Relaxed structures from a DFT study of Re on Al's site in Ga3AlAs4 (P-43m)

They can include metastable forms and reference structures, such as a clean host or a free molecule. Learned potentials proposed many of the starting structures, and made any amorphous part.

A periodic cell (Al5As24Ga18Re, charge +4), relaxed in r2SCAN:
48
Lattice="-5.6712 -5.6712 5.6712 -5.6712 5.6712 5.6712 -5.6712 0 -11.3425" pbc="T T T"
As -7.003 -1.339 -9.989
Ga -8.555 0.095 -8.456
As -9.908 -1.417 -7.095
As -7.086 1.436 -7.071
Ga -8.444 -2.793 -5.726
Al -5.681 -0.001 -5.647
Ga -8.462 2.796 -5.574
As -9.966 -4.259 -4.29
As -9.917 1.385 -4.253
As -7.077 -1.429 -4.238
As -4.267 1.428 -4.243
Ga -2.9 -0.05 -2.878
Ga -11.402 -2.787 -2.798
Ga -8.481 -0.023 -2.819
Ga -11.224 2.781 -2.779
Ga -5.689 2.819 -2.832
As -7.081 -4.238 -1.43
As -9.893 -1.437 -1.42
As -4.274 -1.403 -1.405
As -12.741 1.425 -1.421
As -7.092 1.414 -1.418
As -9.921 4.285 -1.401
Ga -8.513 -2.877 0.002
Al -11.305 -0.009 -0.015
Al -5.713 -0.017 0.014
Ga -8.498 2.811 -0.001
As -12.738 -1.394 1.409
As -7.128 -1.441 1.424
As -9.914 1.418 1.41
As -4.284 1.426 1.419
As -7.096 4.295 1.399
Ga -5.612 -2.787 2.797
Ga -8.539 -0.022 2.821
Ga -11.333 2.813 2.819
Ga -5.786 2.793 2.774
Ga -14.124 -0.047 2.874
As -9.943 -1.428 4.239
As -7.092 1.388 4.246
As -7.056 -4.268 4.304
Al -11.337 0.005 5.644
Ga -8.549 2.786 5.572
Re -5.669 -5.636 5.67
Ga -8.577 -2.791 5.723
Al -5.667 0.001 5.665
As -7.103 -1.411 7.087
As -9.931 1.433 7.076
Ga -8.451 0.094 8.442
As -10.01 -1.338 9.987

A periodic cell (Al5As24Ga18Re, charge +2, atomic moments summing to 1.7 μB), relaxed in r2SCAN with forces of up to 0.11 eV/Å left:
48
Lattice="-5.6712 -5.6712 5.6712 -5.6712 5.6712 5.6712 -5.6712 0 -11.3425" pbc="T T T"
As -7.066 -1.389 -9.944
Ga -8.529 0.063 -8.477
As -7.09 1.438 -7.072
Ga -8.478 -2.803 -5.721
Al -5.675 0.001 -5.656
Ga -8.494 2.829 -5.609
As -9.945 -4.266 -4.271
As -7.091 -1.427 -4.253
As -9.914 1.398 -4.249
Ga -2.871 -0.049 -2.865
Ga -11.384 -2.803 -2.812
Ga -8.487 -0.011 -2.826
Ga -11.272 2.819 -2.82
Ga -5.675 2.825 -2.826
As -7.09 -4.247 -1.431
As -9.907 -1.428 -1.423
As -4.279 -1.412 -1.418
As -12.75 1.431 -1.428
As -7.088 1.415 -1.414
As -9.925 4.265 -1.403
Ga -8.508 -2.857 -0.003
Al -11.327 -0.001 -0.014
Al -5.689 -0.001 0.012
Ga -8.506 2.824 -0.004
As -9.925 -4.247 1.426
As -12.736 -1.41 1.416
As -7.107 -1.431 1.419
As -9.923 1.415 1.409
As -4.268 1.432 1.427
As -7.091 4.265 1.401
Ga -5.631 -2.803 2.808
Ga -8.528 -0.013 2.821
Ga -11.34 2.823 2.819
Ga -5.744 2.819 2.817
Ga -14.145 -0.049 2.861
As -9.924 -1.426 4.249
As -4.251 -1.406 4.247
As -7.1 1.396 4.247
As -7.071 -4.267 4.272
Ga -8.52 2.826 5.606
Re -5.677 -5.656 5.676
Ga -8.536 -2.803 5.717
Al -11.34 0.001 5.654
Al -5.672 0.012 5.671
As -7.095 -1.401 7.095
As -9.927 1.437 7.073
Ga -8.486 0.065 8.473
As -9.96 -1.381 9.951

A periodic cell (Al5As24Ga18Re), relaxed in r2SCAN with forces of up to 0.12 eV/Å left:
48
Lattice="-5.6712 -5.6712 5.6712 -5.6712 5.6712 5.6712 -5.6712 0 -11.3425" pbc="T T T"
Ga -8.508 0.018 -8.501
As -7.087 1.43 -7.085
Ga -8.507 -2.826 -5.692
Al -5.671 0.001 -5.672
Ga -8.51 2.839 -5.661
As -9.959 -4.276 -4.285
As -7.094 -1.416 -4.26
As -9.921 1.411 -4.252
As -4.248 1.416 -4.253
Ga -11.354 -2.823 -2.836
Ga -5.678 -2.836 -2.842
Ga -8.5 0 -2.833
Ga -2.835 -0.007 -2.835
Ga -11.326 2.836 -2.839
As -7.097 -4.255 -1.425
As -9.921 -1.416 -1.417
As -4.263 -1.418 -1.424
As -12.757 1.425 -1.422
As -7.082 1.417 -1.414
As -9.922 4.259 -1.417
Ga -8.508 -2.84 -0.003
Al -11.347 -0.001 -0.003
Al -5.668 0 0.004
Re -0.003 0.002 0
Ga -8.508 2.836 -0.003
As -12.751 -1.421 1.423
As -7.092 -1.42 1.415
As -1.399 -1.391 1.394
As -9.93 1.418 1.413
As -4.255 1.425 1.421
As -7.094 4.258 1.413
Ga -11.335 -2.836 2.838
Ga -5.66 -2.824 2.834
Ga -14.178 -0.009 2.83
Ga -8.514 -0.001 2.829
Ga -5.689 2.837 2.836
As -7.059 -4.275 4.285
As -9.922 -1.413 4.256
As -4.254 -1.404 4.252
As -7.095 1.411 4.25
Ga -8.508 -2.824 5.685
Al -11.347 0.001 5.669
Al -5.675 0.007 5.673
Ga -8.506 2.838 5.658
As -7.094 -1.403 7.093
As -9.929 1.429 7.083
Ga -8.509 0.021 8.5
As -9.951 -1.388 9.95

A periodic cell (Al5As24Ga18Re, charge -2), relaxed in r2SCAN:
48
Lattice="-5.6712 -5.6712 5.6712 -5.6712 5.6712 5.6712 -5.6712 0 -11.3425" pbc="T T T"
As -7.077 1.418 -7.106
Al -5.663 0.018 -5.672
Ga -8.487 2.855 -5.706
Ga -8.549 -2.874 -5.635
As -10.019 -4.396 -4.373
As -7.106 -1.385 -4.267
As -9.934 1.459 -4.265
Ga -11.293 -2.889 -2.897
Ga -14.104 0.003 -2.907
Ga -5.694 -2.802 -2.84
Ga -8.516 0.036 -2.845
Ga -2.815 0.017 -2.803
Ga -11.381 2.875 -2.84
As -15.504 -1.344 -1.478
As -7.111 -4.239 -1.426
As -9.932 -1.393 -1.429
As -4.276 -1.411 -1.413
As -12.767 1.431 -1.42
As -7.08 1.433 -1.421
As -9.919 4.266 -1.418
Ga -8.51 -2.79 -0.002
Al -11.349 0.015 -0.009
Al -5.673 0.013 0.012
Ga -8.508 2.852 -0.001
As -9.904 -4.241 1.425
As -12.743 -1.413 1.417
As -7.087 -1.399 1.431
As -9.938 1.435 1.421
As -4.252 1.429 1.417
As -7.096 4.266 1.416
As -1.504 -1.34 1.474
Ga -11.324 -2.807 2.838
Ga -14.201 0.019 2.8
Ga -8.504 0.034 2.843
Ga -5.637 2.873 2.839
Ga -5.717 -2.889 2.892
Ga -2.912 -0.002 2.901
As -9.912 -1.388 4.265
As -4.3 -1.443 4.301
As -7.084 1.457 4.264
As -6.993 -4.395 4.364
Ga -8.462 -2.873 5.63
Al -11.353 0.019 5.67
Al -5.673 0.003 5.67
Ga -8.524 2.86 5.705
Re -5.67 5.459 5.664
As -7.042 -1.444 7.041
As -9.936 1.421 7.103

A periodic cell (Al5As24Ga18Re, charge -2, atomic moments summing to 1.3 μB), relaxed in r2SCAN with forces of up to 0.11 eV/Å left:
48
Lattice="-5.6712 -5.6712 5.6712 -5.6712 5.6712 5.6712 -5.6712 0 -11.3425" pbc="T T T"
As -7.085 -1.345 -9.926
As -7.103 1.414 -7.104
Al -5.682 0.01 -5.698
Ga -8.515 2.868 -5.708
Ga -8.529 -2.881 -5.649
As -9.936 -4.358 -4.271
As -7.094 -1.404 -4.269
As -9.934 1.443 -4.266
Ga -11.311 -2.882 -2.865
Ga -14.148 -0.033 -2.855
Ga -8.516 0.02 -2.855
Ga -2.855 0.021 -2.868
Ga -5.68 -2.816 -2.831
Ga -11.378 2.858 -2.844
As -7.07 -4.23 -1.381
As -9.931 -1.398 -1.423
As -4.254 -1.409 -1.428
As -15.601 -1.332 -1.402
As -12.758 1.402 -1.416
As -7.086 1.424 -1.424
As -9.922 4.256 -1.42
Ga -8.509 -2.801 -0.001
Al -11.352 0.001 0.009
Al -5.664 0.008 -0.006
Re -0.014 -0.005 -0.006
Ga -8.51 2.846 -0.002
As -9.949 -4.234 1.38
As -12.759 -1.414 1.43
As -7.086 -1.394 1.419
As -9.931 1.424 1.424
As -4.256 1.41 1.419
As -7.093 4.256 1.415
Ga -11.336 -2.819 2.831
Ga -5.696 -2.874 2.851
Ga -14.157 0.021 2.861
Ga -8.5 0.022 2.852
Ga -2.865 -0.032 2.854
Ga -5.637 2.867 2.85
As -7.083 -4.337 4.252
As -9.925 -1.398 4.264
As -4.279 -1.447 4.278
As -7.082 1.443 4.266
Ga -8.488 -2.871 5.642
Al -11.336 0.014 5.695
Al -5.672 -0.01 5.671
Ga -8.497 2.87 5.705
As -7.062 -1.448 7.063
As -9.907 1.415 7.1

A periodic cell (Al5As24Ga18Re, charge -4), relaxed in r2SCAN:
48
Lattice="-5.6712 -5.6712 5.6712 -5.6712 5.6712 5.6712 -5.6712 0 -11.3425" pbc="T T T"
As -7.116 1.395 -7.132
Al -11.332 -0.022 -5.679
Al -5.676 0.039 -5.717
Ga -8.497 2.899 -5.737
Ga -8.533 -2.918 -5.616
As -9.934 -4.438 -4.293
As -12.686 -1.5 -4.311
As -7.093 -1.36 -4.28
As -9.935 1.481 -4.283
Ga -11.262 -2.932 -2.881
Ga -14.106 -0.097 -2.872
Ga -2.855 0.035 -2.904
Ga -8.51 0.074 -2.868
Ga -5.688 -2.775 -2.833
Ga -11.411 2.881 -2.843
As -9.918 -1.362 -1.442
As -4.248 -1.389 -1.438
As -15.591 -1.295 -1.406
As -12.764 1.383 -1.418
As -7.059 1.452 -1.436
As -9.918 4.264 -1.427
As -7.046 -4.184 -1.349
Ga -8.494 -2.736 -0.005
Al -11.344 0.014 0.001
Al -5.654 0.022 -0.014
Ga -8.504 2.857 -0.013
As -9.949 -4.188 1.34
As -12.746 -1.396 1.424
As -7.076 -1.351 1.426
As -1.412 -1.311 1.4
As -4.231 1.389 1.409
As -9.945 1.455 1.421
As -7.076 4.258 1.399
Ga -11.313 -2.784 2.818
Ga -8.486 0.081 2.845
Ga -5.593 2.885 2.835
Ga -5.721 -2.919 2.851
Ga -2.883 -0.093 2.86
Ga -14.13 0.045 2.875
As -7.064 -4.416 4.253
As -4.3 -1.499 4.297
As -9.902 -1.357 4.256
As -7.063 1.477 4.273
Ga -8.462 -2.904 5.6
Al -11.315 0.041 5.701
Ga -8.501 2.9 5.717
Re -5.678 5.639 5.656
As -9.871 1.397 7.116

A periodic cell (Al5As24Ga18Re, charge -4, atomic moments summing to 1.3 μB), relaxed in r2SCAN with forces of up to 0.10 eV/Å left:
48
Lattice="-5.6712 -5.6712 5.6712 -5.6712 5.6712 5.6712 -5.6712 0 -11.3425" pbc="T T T"
As -7.064 1.378 -7.141
Al -5.653 0.029 -5.69
Ga -8.486 2.831 -5.747
Ga -8.552 -2.871 -5.593
As -9.996 -4.396 -4.346
As -12.716 -1.468 -4.296
As -7.086 -1.342 -4.254
As -9.945 1.463 -4.273
Ga -11.257 -2.888 -2.89
Ga -14.138 -0.066 -2.852
Ga -5.695 -2.777 -2.823
Ga -2.811 0.036 -2.816
Ga -8.523 0.068 -2.843
Ga -11.421 2.848 -2.829
As -7.101 -4.211 -1.39
As -15.568 -1.38 -1.425
As -9.935 -1.351 -1.407
As -4.248 -1.418 -1.41
As -12.793 1.399 -1.384
As -7.068 1.452 -1.427
As -9.927 4.255 -1.428
Ga -8.507 -2.744 0.001
Al -11.365 0.016 0.018
Al -5.657 0.015 -0.02
Ga -8.511 2.857 -0.002
As -9.913 -4.215 1.391
As -12.766 -1.42 1.412
As -1.448 -1.386 1.419
As -7.082 -1.348 1.411
As -4.227 1.397 1.382
As -9.954 1.455 1.426
As -7.092 4.252 1.423
Ga -11.323 -2.785 2.821
Ga -2.875 -0.068 2.844
Ga -14.197 0.037 2.812
Ga -8.498 0.07 2.84
Ga -5.599 2.848 2.829
Ga -5.751 -2.885 2.885
As -7.009 -4.395 4.337
As -4.294 -1.464 4.294
As -9.931 -1.347 4.252
As -7.074 1.461 4.274
Ga -8.458 -2.873 5.587
Al -11.364 0.028 5.69
Al -5.673 -0.023 5.671
Ga -8.533 2.828 5.743
Re -5.672 5.529 5.671
As -9.952 1.379 7.14

A periodic cell (Al5As24Ga18Re, charge -3, atomic moments summing to 0.6 μB), relaxed in r2SCAN with forces of up to 0.11 eV/Å left:
48
Lattice="-5.6712 -5.6712 5.6712 -5.6712 5.6712 5.6712 -5.6712 0 -11.3425" pbc="T T T"
As -7.098 1.41 -7.116
As -9.972 -1.469 -7.036
Al -11.341 -0.007 -5.671
Al -5.676 0.031 -5.688
Ga -8.494 2.879 -5.719
Ga -8.546 -2.898 -5.614
As -9.977 -4.418 -4.318
As -12.705 -1.469 -4.304
As -7.105 -1.37 -4.265
As -9.939 1.474 -4.271
Ga -11.279 -2.901 -2.886
Ga -14.108 -0.042 -2.883
Ga -8.52 0.059 -2.851
Ga -5.695 -2.785 -2.827
Ga -2.838 0.028 -2.848
Ga -11.394 2.881 -2.833
As -7.084 -4.21 -1.38
As -9.93 -1.371 -1.428
As -4.263 -1.399 -1.418
As -15.549 -1.324 -1.443
As -12.766 1.411 -1.411
As -7.074 1.446 -1.425
As -9.922 4.268 -1.412
Ga -8.506 -2.754 0.003
Al -11.349 0.018 0.006
Al -5.667 0.021 0.002
Ga -8.509 2.856 0.001
As -9.929 -4.215 1.385
As -12.747 -1.404 1.426
As -7.082 -1.37 1.435
As -9.943 1.447 1.431
As -4.243 1.413 1.413
As -7.09 4.265 1.411
As -1.466 -1.336 1.451
Ga -11.317 -2.792 2.832
Ga -14.169 0.031 2.845
Ga -5.617 2.883 2.837
Ga -5.725 -2.902 2.88
Ga -2.902 -0.043 2.884
Ga -8.496 0.06 2.854
As -7.027 -4.414 4.308
As -9.909 -1.371 4.267
As -7.072 1.472 4.273
Ga -8.457 -2.893 5.611
Al -11.337 0.032 5.69
Ga -8.517 2.877 5.717
Re -5.675 5.542 5.673
As -9.91 1.41 7.117

A periodic cell (Al5As24Ga18Re, charge -3, atomic moments summing to 1.9 μB), relaxed in r2SCAN:
48
Lattice="-5.6712 -5.6712 5.6712 -5.6712 5.6712 5.6712 -5.6712 0 -11.3425" pbc="T T T"
As -7.068 1.39 -7.129
As -9.955 4.281 -7.055
Al -5.657 0.016 -5.701
Ga -8.506 2.827 -5.736
Ga -8.535 -2.849 -5.632
As -9.962 -4.306 -4.295
As -7.071 -1.378 -4.26
As -9.932 1.432 -4.264
Ga -11.295 -2.85 -2.864
Ga -5.68 -2.808 -2.82
Ga -14.186 -0.057 -2.815
Ga -8.513 0.026 -2.848
Ga -2.816 0.035 -2.828
Ga -11.404 2.828 -2.839
As -7.092 -4.229 -1.386
As -9.935 -1.367 -1.4
As -4.237 -1.423 -1.419
As -12.786 1.394 -1.388
As -7.08 1.435 -1.424
As -9.925 4.248 -1.434
Ga -8.51 -2.779 0.001
Al -11.368 0.009 0.026
Al -5.65 0.008 -0.026
Ga -8.511 2.854 -0.002
As -9.926 -4.232 1.388
As -12.775 -1.425 1.419
As -7.08 -1.368 1.401
As -9.939 1.438 1.425
As -4.229 1.395 1.385
As -7.09 4.245 1.428
Ga -11.338 -2.812 2.821
Ga -2.828 -0.057 2.81
Ga -14.193 0.037 2.821
Ga -8.505 0.026 2.844
Ga -5.611 2.827 2.837
Ga -5.716 -2.85 2.862
As -7.051 -4.308 4.291
As -9.948 -1.376 4.257
As -4.269 -1.43 4.267
As -7.086 1.431 4.263
Ga -8.479 -2.847 5.622
Al -11.361 0.017 5.7
Al -5.674 -0.017 5.671
Ga -8.51 2.826 5.734
Re -5.672 5.658 5.67
As -7.073 -1.433 7.074
As -9.945 1.392 7.127
As -7.06 4.279 7.052

A periodic cell (Al5As24Ga18Re, charge +1, atomic moments summing to 0.9 μB), relaxed in r2SCAN with forces of up to 0.11 eV/Å left:
48
Lattice="-5.6712 -5.6712 5.6712 -5.6712 5.6712 5.6712 -5.6712 0 -11.3425" pbc="T T T"
Ga -8.516 0.039 -8.49
As -7.085 1.432 -7.079
Ga -8.493 -2.816 -5.704
Al -5.671 0.005 -5.662
Ga -8.502 2.833 -5.638
As -9.951 -4.268 -4.278
As -7.094 -1.417 -4.26
As -9.916 1.405 -4.25
Ga -2.857 -0.041 -2.852
Ga -11.363 -2.815 -2.822
Ga -8.491 -0.001 -2.827
Ga -11.303 2.827 -2.833
Ga -5.667 2.834 -2.826
As -7.097 -4.248 -1.433
As -9.914 -1.417 -1.42
As -4.275 -1.418 -1.416
As -12.757 1.427 -1.425
As -7.083 1.42 -1.413
As -9.927 4.261 -1.408
Ga -8.507 -2.842 -0.004
Al -11.336 0.003 -0.01
Al -5.679 0.003 0.01
Ga -8.506 2.836 -0.003
As -9.918 -4.247 1.427
As -12.739 -1.418 1.414
As -7.098 -1.421 1.416
As -9.928 1.421 1.409
As -4.26 1.429 1.424
As -7.088 4.261 1.406
Ga -5.652 -2.817 2.82
Ga -14.158 -0.042 2.846
Ga -8.522 -0.003 2.822
Ga -11.347 2.834 2.82
Ga -5.711 2.831 2.832
As -4.251 -1.408 4.246
As -7.098 1.404 4.247
As -7.066 -4.269 4.277
As -9.921 -1.415 4.254
As -4.292 4.276 4.289
Ga -8.515 2.828 5.635
Re -5.678 -5.66 5.677
Ga -8.523 -2.816 5.698
Al -11.345 0.004 5.659
Al -5.673 0.01 5.671
As -7.095 -1.406 7.096
As -9.932 1.429 7.08
As -7.063 4.267 7.062
Ga -8.499 0.04 8.487

A periodic cell (Al5As24Ga18Re, charge +3, atomic moments summing to 0.9 μB), relaxed in r2SCAN with forces of up to 0.11 eV/Å left:
48
Lattice="-5.6712 -5.6712 5.6712 -5.6712 5.6712 5.6712 -5.6712 0 -11.3425" pbc="T T T"
As -7.089 1.431 -7.078
Ga -8.46 -2.804 -5.727
Al -5.683 -0.002 -5.65
Ga -8.472 2.808 -5.593
As -9.979 -4.26 -4.274
As -9.916 1.393 -4.252
As -12.693 4.285 -4.284
As -7.093 -1.431 -4.243
As -4.263 1.427 -4.242
Ga -2.888 -0.052 -2.872
Ga -14.134 0.074 -2.871
Ga -11.392 -2.79 -2.797
Ga -8.486 -0.016 -2.817
Ga -11.257 2.81 -2.812
Ga -5.687 2.822 -2.83
As -7.091 -4.245 -1.425
As -9.907 -1.429 -1.416
As -4.286 -1.406 -1.409
As -12.739 1.425 -1.425
As -7.094 1.42 -1.414
As -9.927 4.275 -1.401
Ga -8.514 -2.86 0.003
Al -11.317 0 -0.01
Al -5.707 -0.003 0.011
Ga -8.514 2.819 0
As -12.737 -1.402 1.411
As -7.115 -1.43 1.423
As -9.93 1.42 1.418
As -4.29 1.427 1.428
As -7.099 4.276 1.402
Ga -5.635 -2.793 2.803
Ga -8.54 -0.016 2.822
Ga -11.343 2.821 2.829
Ga -5.769 2.812 2.809
Ga -14.137 -0.052 2.872
Ga -2.882 0.074 2.867
As -9.936 -1.43 4.246
As -4.248 -1.419 4.249
As -7.048 -4.261 4.286
As -7.106 1.394 4.255
As -4.35 4.295 4.298
Ga -8.553 2.803 5.598
Re -5.682 -5.647 5.681
Ga -8.569 -2.803 5.731
Al -11.341 -0.001 5.655
Al -5.672 0.008 5.668
As -7.101 -1.411 7.093
As -9.938 1.426 7.091

A periodic cell (Al11As48Ga36Re, charge +2, atomic moments summing to 1.7 μB), relaxed in r2SCAN:
96
Lattice="5.6712 11.3425 5.6712 5.6712 5.6712 -11.3425 -5.6712 11.3425 -5.6712" pbc="T T T"
As 1.387 18.399 -15.624
Ga 2.849 11.344 -14.162
Ga 0.049 14.163 -14.157
Ga 2.865 16.964 -14.146
As 4.257 12.769 -12.754
As 4.25 18.441 -12.76
As 4.249 24.081 -12.761
As 1.414 15.602 -12.735
Ga 2.807 8.542 -11.283
Al 0 11.353 -11.334
Al 5.672 11.362 -11.338
Ga -2.819 14.198 -11.346
Ga 2.848 14.179 -11.327
Al 0.005 17.026 -11.324
Al 5.671 17.012 -11.339
Ga 2.831 19.846 -11.335
Al 5.667 22.666 -11.343
As 4.254 9.954 -9.919
As 1.414 12.766 -9.925
As 7.085 12.771 -9.925
As -1.411 15.607 -9.922
As 4.254 15.611 -9.921
As 1.418 18.439 -9.916
As 7.093 18.444 -9.917
As 4.252 21.265 -9.925
As 7.084 24.08 -9.925
Ga 2.81 5.73 -8.48
Ga -0.006 8.528 -8.487
Ga 5.622 8.534 -8.481
Ga 8.489 11.337 -8.523
Ga -2.813 11.402 -8.53
Ga 2.824 11.362 -8.491
Ga 0.014 14.2 -8.509
Ga 5.654 14.174 -8.516
Ga 2.829 17.018 -8.503
Ga 8.477 16.962 -8.533
Ga 5.661 19.849 -8.5
Ga 2.836 22.678 -8.509
As 4.254 7.095 -7.066
As 1.418 9.936 -7.079
As 7.093 9.918 -7.093
As -1.398 12.766 -7.086
As 4.254 12.766 -7.082
As 1.412 15.613 -7.076
As 7.062 15.601 -7.085
As 4.245 18.435 -7.088
As 9.949 18.408 -7.059
As 1.412 21.269 -7.095
As 7.089 21.266 -7.089
As 4.252 24.109 -7.102
Al 0.004 5.682 -5.668
Ga 2.831 8.528 -5.655
Al 5.673 11.349 -5.681
Al 0.016 11.356 -5.663
Ga -2.813 14.205 -5.718
Ga 2.828 14.183 -5.674
Ga 8.48 14.157 -5.722
Al -0.013 17.021 -5.666
Al 5.646 17.017 -5.671
Ga 2.825 19.853 -5.68
Ga -2.818 8.491 -5.618
As 1.414 7.094 -4.254
As -1.395 9.932 -4.254
As 4.263 9.941 -4.256
As 4.244 15.598 -4.256
As 9.951 15.634 -4.286
As 7.061 18.435 -4.253
As 1.424 12.768 -4.25
As 7.097 12.768 -4.25
As -1.424 15.589 -4.247
As 1.418 18.441 -4.242
As 4.24 21.266 -4.249
Ga 0.056 2.87 -2.859
Ga -0.055 19.829 -2.859
Ga 2.849 5.691 -2.844
Ga 0.012 8.507 -2.821
Ga 5.666 8.511 -2.841
Ga 2.837 11.346 -2.84
Ga 0.005 14.174 -2.837
Ga 5.66 14.182 -2.844
Ga 2.829 17.007 -2.832
As 1.42 4.283 -1.414
As 4.257 7.096 -1.414
As 1.417 9.94 -1.415
As 4.251 12.764 -1.423
As 1.415 15.593 -1.416
As 7.089 15.595 -1.427
As 4.237 18.439 -1.417
As 1.385 21.304 -1.388
Re -0.004 0.011 -0.003
Ga 2.822 8.503 -0.014
Al 5.668 11.346 -0.022
Ga 2.839 14.177 -0.006
As 4.253 9.931 1.394
As 7.086 12.765 1.393
As 4.252 15.593 1.421

A periodic cell (Al11As48Ga36Re), relaxed in r2SCAN with forces of up to 0.26 eV/Å left:
96
Lattice="5.6712 11.3425 5.6712 5.6712 5.6712 -11.3425 -5.6712 11.3425 -5.6712" pbc="T T T"
As 1.379 18.398 -15.631
Ga 2.837 11.345 -14.175
Ga 0.011 14.18 -14.176
As 4.255 12.763 -12.756
As 1.419 15.599 -12.752
As 4.253 18.431 -12.758
As 4.249 24.098 -12.762
Ga 2.832 8.511 -11.328
Al 0.001 11.344 -11.338
Al 5.671 11.343 -11.341
Ga 2.836 14.178 -11.338
Al 0 17.016 -11.343
Al 5.673 17.015 -11.339
Ga 2.837 19.852 -11.34
Al 5.669 22.687 -11.343
As 4.253 9.932 -9.923
As 1.415 12.761 -9.923
As 7.086 12.761 -9.925
As -1.42 15.599 -9.931
As 4.255 15.6 -9.925
As 1.415 18.434 -9.925
As 7.091 18.435 -9.92
As 4.256 21.272 -9.923
As 7.087 24.095 -9.923
Ga 2.838 5.68 -8.51
Ga 5.658 8.506 -8.505
Ga 2.832 11.343 -8.504
Ga 8.503 11.339 -8.509
Ga -2.84 11.351 -8.502
Ga -0.003 14.183 -8.511
Ga 5.669 14.178 -8.505
Ga 2.834 17.016 -8.506
Ga 8.506 17.004 -8.506
Ga 5.671 19.852 -8.503
Ga 2.835 22.686 -8.504
As 4.249 7.09 -7.081
As 1.41 9.928 -7.088
As 7.086 9.922 -7.089
As -1.413 12.762 -7.091
As 4.25 12.761 -7.087
As 1.412 15.601 -7.087
As 7.081 15.597 -7.087
As 4.252 18.432 -7.087
As 9.95 18.408 -7.058
As 1.414 21.272 -7.086
As 7.089 21.27 -7.088
As 4.259 24.101 -7.091
Al 0.002 5.673 -5.667
Ga -2.835 8.507 -5.656
Ga 2.83 8.511 -5.671
Al -0.002 11.345 -5.67
Al 5.67 11.345 -5.675
Ga -2.836 14.176 -5.68
Ga 2.833 14.183 -5.671
Ga 8.508 14.182 -5.677
Al -0.006 17.016 -5.67
Al 5.67 17.017 -5.67
Ga 2.832 19.85 -5.671
As 1.417 7.089 -4.253
As -1.411 9.928 -4.25
As 4.253 9.93 -4.258
As 1.415 12.763 -4.254
As 7.089 12.762 -4.254
As -1.419 15.594 -4.255
As 4.254 15.601 -4.254
As 9.969 15.633 -4.291
As 1.413 18.434 -4.25
As 4.248 21.27 -4.251
As 7.08 18.433 -4.248
Ga 0.012 2.838 -2.835
Ga 2.837 5.672 -2.837
Ga 0.002 8.507 -2.833
Ga 5.669 8.511 -2.837
Ga -2.838 11.337 -2.837
Ga 2.834 11.344 -2.835
Ga 0 14.18 -2.832
Ga 5.669 14.179 -2.836
Ga 2.836 17.016 -2.834
Ga -0.009 19.853 -2.832
Ga 5.664 19.851 -2.833
As 1.418 4.26 -1.416
As 4.253 7.09 -1.419
As 1.415 9.928 -1.414
As 4.253 12.761 -1.417
As 1.418 15.6 -1.414
As 7.088 15.6 -1.421
As 4.251 18.431 -1.411
As 1.381 21.3 -1.373
Re -0.007 0.019 -0.011
Ga 2.835 8.507 0
Al 5.67 11.346 0.002
Ga 2.837 14.18 0.002
Ga 8.507 14.179 -0.006
As 4.253 9.927 1.411
As 7.092 12.763 1.413
As 4.253 15.597 1.421

A periodic cell (Al11As48Ga36Re, charge -1, atomic moments summing to 0.7 μB), relaxed in r2SCAN with forces of up to 0.14 eV/Å left:
96
Lattice="5.6712 11.3425 5.6712 5.6712 5.6712 -11.3425 -5.6712 11.3425 -5.6712" pbc="T T T"
Ga 2.835 22.678 -14.176
As 1.424 15.59 -12.761
Al 0.002 17.006 -11.353
Ga 2.833 14.171 -11.342
Ga 2.842 19.851 -11.337
As 4.257 9.907 -9.927
As 1.418 12.749 -9.922
As -1.416 15.589 -9.932
As 4.259 15.59 -9.925
As 1.416 18.425 -9.928
As 7.082 18.429 -9.929
As 4.254 21.277 -9.924
Ga 5.691 8.472 -8.527
Ga 2.84 11.322 -8.511
Ga -0.005 14.169 -8.508
Ga 5.676 14.171 -8.5
Ga 2.838 17.009 -8.507
Ga 8.504 17.016 -8.507
Ga -0.002 19.843 -8.507
Ga 5.67 19.853 -8.508
Ga 2.835 22.685 -8.495
Ga 8.5 22.685 -8.511
Ga 5.662 25.523 -8.509
As 4.254 7.084 -7.09
As 1.412 9.919 -7.088
As 7.085 9.916 -7.088
As 4.253 12.747 -7.088
As -1.417 12.755 -7.086
As 1.413 15.593 -7.088
As 7.089 15.593 -7.087
As 4.256 18.428 -7.088
As 9.902 18.458 -7.097
As 1.411 21.264 -7.083
As 7.064 21.288 -7.09
As 4.252 24.093 -7.076
Ga 2.834 8.496 -5.676
Al -0.006 11.335 -5.668
Al 5.68 11.34 -5.668
Ga 2.836 14.172 -5.673
Ga 8.534 14.195 -5.659
Al 0.003 17.012 -5.662
Al 5.677 17.011 -5.672
Ga 2.836 19.846 -5.667
Ga 8.481 19.863 -5.677
Al 5.653 22.683 -5.658
Ga 2.829 25.508 -5.671
Ga -2.851 14.145 -5.65
As 1.421 7.076 -4.251
As 4.254 9.921 -4.258
As -4.305 12.661 -4.308
As 1.416 12.754 -4.253
As 7.097 12.762 -4.253
As -1.415 15.589 -4.253
As 4.257 15.593 -4.258
As 10.009 15.64 -4.302
As 7.089 18.428 -4.255
As -1.415 9.92 -4.248
As 1.416 18.433 -4.243
As 4.246 21.263 -4.242
Ga 8.53 16.998 -2.862
Ga 2.835 5.651 -2.831
Ga 0.001 8.5 -2.837
Ga 2.836 11.337 -2.832
Ga -2.839 11.35 -2.841
Ga 0.005 14.179 -2.827
Ga 5.674 14.175 -2.833
Ga 2.846 17.013 -2.835
Ga 5.67 19.837 -2.839
Ga 0.013 19.867 -2.804
Ga 2.814 22.668 -2.809
As 1.418 4.236 -1.412
As -1.414 7.08 -1.414
As 4.253 7.077 -1.416
As 1.418 9.917 -1.411
As -1.408 12.758 -1.406
As 4.254 12.756 -1.413
As 1.419 15.604 -1.415
As 7.101 15.592 -1.426
As -1.42 18.423 -1.419
As 4.272 18.414 -1.419
As 1.384 21.301 -1.329
Al -0.003 5.652 -0.003
Ga 2.842 8.501 0.009
Al 0.002 11.342 0.002
Al 5.67 11.34 0.01
Ga 2.835 14.181 0.002
Al 0.005 17.025 0.005
Al 5.686 17.007 -0.012
Ga 2.844 19.842 -0.007
As 1.412 7.077 1.413
As 4.255 9.922 1.423
As 7.088 12.756 1.424
As 4.254 15.612 1.401
As 1.421 18.435 1.421
Ga 5.663 14.184 2.823
Re 5.615 11.38 5.605
